The (112̄0) facet of InAlNSb (P3m1, no. 156) (5.8 Å film) was studied in PBEsol, where its surface energy σ equals 0.43 J m-2.

The (100) facet of YScIn₂N₄ (I4̄m2, no. 119) (7.1 Å film) was studied in r2SCAN, where its surface energy σ equals 1.02 J m-2.

The (101̄0) facet of Y₃CoAl₃Sn₂ (P6̄2m, no. 189) (12.4 Å film) was studied in MACE-MPA-0 (machine-learned potential), where its surface energy σ equals 0.98 J m-2.

Within PBEsol, the (010) facet of CrAu₈Ag₂ (P1̄, no. 2) (9.8 Å film) (remark: not the ground state) is found to have a surface energy σ of 1.29 J m-2.

Within r2SCAN, the (110) facet of V₅CoPt₄ (P4/mmm, no. 123) (7.5 Å film) is found to have a surface energy σ of 2.84 J m-2.

The (100) facet of Y₃ZnN (Cmcm, no. 63) (7.0 Å film) was studied in LDA (remark: doubtful: it includes the strain energy of another functional's geometry), where its surface energy σ equals 1.43 J m-2.

The (001) facet of Pt₂Ni₅ (C2/m, no. 12) (11.3 Å film) was studied in HSE06 (remark: doubtful: it includes the strain energy of another functional's geometry), where its surface energy σ equals 1.77 J m-2.

The (100) facet of CaAu₂In₂ (I4/mmm, no. 139) (6.5 Å film) was studied in rMS-RPBEl (remark: doubtful: it includes the strain energy of another functional's geometry), where its surface energy σ equals 0.69 J m-2.

Within rMS-RPBEl, the (100) facet of BaZn₂AlSn (I4mm, no. 107) (6.9 Å film) (remark: doubtful: it includes the strain energy of another functional's geometry) is found to have a surface energy σ of 0.71 J m-2.

Within HSE06, the (101) facet of Ti₆CSb₂ (Fm3̄m, no. 225) (9.6 Å film) (remark: doubtful: it includes the strain energy of another functional's geometry) is found to have a surface energy σ of 1.47 J m-2.

Within PBEsol+SOC, the (100) facet of ScTaGa (P4/nmm, no. 129) (9.7 Å film) is found to have a surface energy σ of 2.08 J m-2.

The (101̄0) facet of ScCoGe (P6̄2m, no. 189) (11.0 Å film) was studied in PBEsol, where its surface energy σ equals 2.18 J m-2.

The (110) facet of KAg₃Te₂ (C2/m, no. 12) (8.6 Å film) was studied in PET-OMat-S+D3(BJ) (machine-learned potential), where its surface energy σ equals 0.49 J m-2.

Within r2SCAN, the (110) facet of Ti₂V₂Ir (I4/mmm, no. 139) (8.6 Å film) is found to have a surface energy σ of 2.39 J m-2.

Within PET-OMat-S+D3(BJ) (machine-learned potential), the (001) facet of Cs₂PdH₂ (Pnnm, no. 58) (10.8 Å film) is found to have a surface energy σ of 0.25 J m-2.

The (112̄0) facet of Hf₃N (R3̄c, no. 167) (11.0 Å film) was studied in PET-OMAD-S (machine-learned potential), where its surface energy σ equals 2.37 J m-2.

Within r2SCAN+SOC, the (112̄0) facet of AuPd₂InSn₂ (P3̄m1, no. 164) (6.8 Å film) (remark: doubtful: it includes the strain energy of another functional's geometry) is found to have a surface energy σ of 0.68 J m-2.

The (110) surface of TaNbNi (Fmmm) (4.2 Å film) was studied in PET-OMat-S (machine-learned potential), where its surface energy σ equals 2.46 J m-2.

Within PBEsol, the (112̄0) facet of Pt₃Cu₄ (R3m, no. 160) (4.0 Å film) is found to have a surface energy σ of 2.21 J m-2.

The (100) surface of SrCaTi2O6 (I-42m) (10.8 Å film) was studied in TPSS (remark: doubtful: it includes the strain energy of another functional's geometry), where its surface energy σ equals 0.99 J m-2.

Within PBEsol, the (110) facet of SrAuAg (Pnma, no. 62) (4.0 Å film) is found to have a surface energy σ of 0.85 J m-2.

Within PBEsol, the (100) facet of MgPb₄Se₅ (C2/m, no. 12) (18.3 Å film) is found to have a surface energy σ of 0.44 J m-2.

The (10-10) surface of Sc4PdNi3 (R-3m) (6.5 Å film) was studied in LDA (remark: doubtful: it includes the strain energy of another functional's geometry), where its surface energy σ equals 1.94 J m-2.

The (001) surface of Mg3Rh2Zn4 (C2/m) (7.7 Å film) was studied in r2SCAN, where its surface energy σ equals 1.00 J m-2.